DFT results

Calculations on Rb₂NaIrBr₆ (P-3m1, trigonal) with HSE06 hybrid DFT yield a volume of 35.0 Å³ per atom.

With HSE06 hybrid DFT, we obtain for Cu₂AlS₃ (Cm, monoclinic) a volume of 18.4 Å³ per atom.

With optPBE-vdW, we obtain for SmPdZn (P-62m, hexagonal) a volume of 21.5 Å³ per atom.

Calculations on Ge₄C (C2/m, monoclinic) with DFT (PBEsol) yield a volume of 17.9 Å³ per atom.

With BEEF-vdW, we obtain for Mg₂NiS₄ (Cmmm, orthorhombic) a volume of 19.0 Å³ per atom.

Calculations on NbSnS₂Se₂ (P-1, triclinic) with rVV10 yield a volume of 24.3 Å³ per atom.

With DFT (PBEsol), we obtain for BeHg₃TeS₃ (Amm2, orthorhombic) a volume of 24.4 Å³ per atom.

Calculations on RbGeVCl6 (P312) with MACE-MPA-0+D3(BJ) (machine-learned potential) yield a volume of 30.0 Å³ per atom.

Calculations on HfTiRu₆C (F-43m, cubic) with MACE-MPA-0 (machine-learned potential) yield a volume of 14.0 Å³ per atom.

With PET-OMat-S (machine-learned potential), we obtain for Mg₂AgGaSe₄ (I-42m, tetragonal) a volume of 26.3 Å³ per atom.

With SevenNet-l3i5 (machine-learned potential), we obtain for Ga4Al2N3P3 (R3) a volume of 15.6 Å³ per atom.

With PET-OMat-S (machine-learned potential), we obtain for Mg₅Hf₃ (P4/mmm, tetragonal) a volume of 22.5 Å³ per atom.

Calculations on SrCuSb (P63/mmc) with PET-OMat-S (machine-learned potential) yield a volume of 26.4 Å³ per atom.

With r2SCAN meta-GGA, we obtain for CoCuAu₄Sn₈ (P-1, triclinic) a volume of 22.1 Å³ per atom.

With PET-MAD-S 1.6 (machine-learned potential), we obtain for ScAuGa (Pnma, orthorhombic) a volume of 18.2 Å³ per atom.

Calculations on Ca₂LaCu (P4mm, tetragonal) with r2SCAN meta-GGA yield a volume of 32.4 Å³ per atom.